DFT results

rev-vdW-DF2 run on butanal adsorbed on bare Co(0001), molecularly adsorbed at 1.19 per nm² finished: min. d(C–Co), adsorbate C to surface Co = 1.98 Å
rev-vdW-DF2 run on CH3C(CH2)OH adsorbed on Al/Co-terminated CoAl(110) finished: minimum bond length from adsorbed-species carbon to surface cobalt = 1.98 Å, minimum bond length from adsorbed-species carbon to surface aluminum = 2.29 Å, minimum bond length from adsorbed-species hydrogen to surface cobalt = 1.74 Å, minimum bond length from adsorbed-species oxygen to surface aluminum = 2.05 Å, carbon–hydrogen bond length in the adsorbate = 1.18 Å, maximum C-C bond length within the adsorbate = 1.50 Å
vdW-DF2 run on Mo(CO)6 on clean CoSi2(111) with a Si-Co-Si trilayer termination, molecularly adsorbed at 0.91 per nm² (remark: at best metastable, as a reacted form is lower in r2SCAN+rVV10) finished: min. d(C–Co), adsorbate C to surface Co = 1.89 Å
rev-vdW-DF2 run on C2 adsorbed on the Co/Si-terminated CoSi(100) surface finished: minimum bond length from adsorbed-species carbon to surface cobalt = 1.86 Å, minimum bond length from adsorbed-species carbon to surface silicon = 1.96 Å, internal C-C bond length of the adsorbate = 1.33 Å